[OFR2] HfTiGa2Sb2 (Imma): N(E) within ~0.4 eV of E_F = 0.750 states/eV per atom, TiGaSb–HfGaSb mixing energy (P4/nmm endmembers as reference) = 13.78 meV atom⁻¹